Simulation summary

Compound & Space group & Case & Theory & Remark & Result \\
\hline
rammelsbergite (NiAs2) & Pnnm & - & r2SCAN+rVV10 & doubtful: it includes the strain energy of another functional's geometry & enthalpy of formation -0.30 eV per atom \\
Ti3GeO8 & Cmmm & - & r2SCAN meta-GGA & - & unit-cell edge length a 6.428 Å; unit cell dimension b 6.440 Å; lattice parameter c 5.878 Å \\
triclinic Bi2 Hg1 Sn2(001) & P$\bar{1}$ & film thickness 17.2 Å & DFT (PBEsol) & - & specific surface energy 0.54 J/m2 \\
trigonal As2 Ga2 In1 P1 & P3m1 & - & r2SCAN meta-GGA & - & theoretical widest band gap in the vicinity of the Fermi level 0.344 eV; theoretical HOMO-LUMO gap 0.344 eV \\
IrNiSn4 & P4/mmm & (101) surface, 7.2 Å film & vdW-DF-C09 & - & electron work function 4.19 eV \\
TiPt2SSe5 & P3m1 & I substituting for S, 1 in 4 & rVV10 & - & energy of substitution 0.51 eV \\
TaCu2 & P6/mmm & Zr substituting for Ta, 1 in 12 & SG4 & - & DOS within ~0.4 eV of E$_F$ 0.315 states/eV per atom \\
rhombohedral As3 Bi1 Ir4 S4 & R3 & - & HSE06 hybrid DFT & - & elastic Debye temperature θ$_D$ 414.9 K \\